At the r2SCAN+rVV10 with HSE06 band edges level, a trigonal CaO2H2(0001)/cubic Ge(111) heterostructure shows a valence band offset of CaO2H2 with respect to Ge of -1.53 eV and a conduction band offset of CaO2H2 with respect to Ge of 3.95 eV.